Simulation summary

Calculations on orthorhombic Sr3Pt3Zn [Cmcm, orthorhombic] with r2SCAN yield a 450 nm reflectance of 39 %, a 550 nm reflectance of 42 %, a 633 nm reflectance of 45 % and a 650 nm reflectance of 46 %.
Calculations on cubic TiNbRu2 [Fm-3m, cubic] with r2SCAN yield a 450 nm reflectance of 63 %, a 550 nm reflectance of 57 %, a 633 nm reflectance of 53 % and a 650 nm reflectance of 52 %.
Calculations on La2MoN3 [Immm] with r2SCAN yield a 450 nm reflectance of 32 %, a 550 nm reflectance of 39 %, a 633 nm reflectance of 47 % and a 650 nm reflectance of 47 %.
With r2SCAN, we obtain for CaPd3O4 [Pm-3n] a 450 nm reflectance of 33 %, a 550 nm reflectance of 31 %, a 633 nm reflectance of 47 % and a 650 nm reflectance of 49 %.
With r2SCAN, we obtain for Pt6Cu2In [P42/mnm] a 450 nm reflectance of 61 %, a 550 nm reflectance of 67 %, a 633 nm reflectance of 69 % and a 650 nm reflectance of 69 %.
Calculations on CsCl-type LuHg with r2SCAN yield a 450 nm reflectance of 55 %, a 550 nm reflectance of 51 %, a 633 nm reflectance of 51 % and a 650 nm reflectance of 51 %.
Calculations on tetragonal Y5Te [P4/mmm, tetragonal] with r2SCAN yield a 450 nm reflectance of 46 %, a 550 nm reflectance of 46 %, a 633 nm reflectance of 47 % and a 650 nm reflectance of 48 %.
Calculations on Ba2AgIn [P21/m] with r2SCAN yield a 450 nm reflectance of 37 %, a 550 nm reflectance of 46 %, a 633 nm reflectance of 54 % and a 650 nm reflectance of 55 %.
With r2SCAN, we obtain for tetragonal TaRu3Al2 [P4/mmm, tetragonal] a 450 nm reflectance of 49 %, a 550 nm reflectance of 49 %, a 633 nm reflectance of 47 % and a 650 nm reflectance of 47 %.
Calculations on Ba2Au6SiBi [R-3m] with r2SCAN yield a 450 nm reflectance of 55 %, a 550 nm reflectance of 57 %, a 633 nm reflectance of 57 % and a 650 nm reflectance of 58 %.
With r2SCAN, we obtain for tetragonal ZrNb2Al5 [I4/mmm, tetragonal] a 450 nm reflectance of 53 %, a 550 nm reflectance of 51 %, a 633 nm reflectance of 54 % and a 650 nm reflectance of 54 %.
Calculations on Y3Ni4Cu2 [C2/m] with r2SCAN yield a 450 nm reflectance of 55 %, a 550 nm reflectance of 58 %, a 633 nm reflectance of 59 % and a 650 nm reflectance of 59 %.
Calculations on orthorhombic WRh2 [Pnma, orthorhombic] with r2SCAN yield a 450 nm reflectance of 63 %, a 550 nm reflectance of 62 %, a 633 nm reflectance of 62 % and a 650 nm reflectance of 62 %.
With r2SCAN, we obtain for monoclinic Ba2Ir2Ga2B [C2/m, monoclinic] a 450 nm reflectance of 40 %, a 550 nm reflectance of 40 %, a 633 nm reflectance of 41 % and a 650 nm reflectance of 40 %.
Calculations on orthorhombic Y2RuPdGa4 [Amm2, orthorhombic] with r2SCAN yield a 450 nm reflectance of 46 %, a 550 nm reflectance of 49 %, a 633 nm reflectance of 51 % and a 650 nm reflectance of 51 %.
Calculations on orthorhombic Ir2PdAl8 [Immm, orthorhombic] with r2SCAN yield a 450 nm reflectance of 48 %, a 550 nm reflectance of 54 %, a 633 nm reflectance of 56 % and a 650 nm reflectance of 56 %.
With r2SCAN, we obtain for orthorhombic Pd8GaAl2 [Immm, orthorhombic] a 450 nm reflectance of 59 %, a 550 nm reflectance of 62 %, a 633 nm reflectance of 62 % and a 650 nm reflectance of 63 %.
With r2SCAN+rVV10, we obtain for monoclinic PdV2Se6 [C2/m, monoclinic] a 450 nm reflectance of 44 %, a 550 nm reflectance of 42 %, a 633 nm reflectance of 43 % and a 650 nm reflectance of 44 %.
With r2SCAN, we obtain for orthorhombic La2RuIrIn4 [Amm2, orthorhombic] a 450 nm reflectance of 49 %, a 550 nm reflectance of 49 %, a 633 nm reflectance of 49 % and a 650 nm reflectance of 49 %.
With r2SCAN, we obtain for rhombohedral Sc2Ag4In [R-3m, rhombohedral] a 450 nm reflectance of 47 %, a 550 nm reflectance of 50 %, a 633 nm reflectance of 50 % and a 650 nm reflectance of 50 %.
Calculations on hexagonal YIn2 [P6/mmm, hexagonal] with r2SCAN yield a 450 nm reflectance of 55 %, a 550 nm reflectance of 60 %, a 633 nm reflectance of 57 % and a 650 nm reflectance of 56 %.
Calculations on monoclinic Sr2Mg2Au [C2/c, monoclinic] with r2SCAN yield a 450 nm reflectance of 59 %, a 550 nm reflectance of 66 %, a 633 nm reflectance of 64 % and a 650 nm reflectance of 65 %.
Calculations on hexagonal NbRhAl [P63/mmc, hexagonal] with r2SCAN yield a 450 nm reflectance of 65 %, a 550 nm reflectance of 63 %, a 633 nm reflectance of 64 % and a 650 nm reflectance of 64 %.
With r2SCAN, we obtain for monoclinic Zn7Ga3 [C2/m, monoclinic] a 450 nm reflectance of 80 %, a 550 nm reflectance of 78 %, a 633 nm reflectance of 76 % and a 650 nm reflectance of 75 %.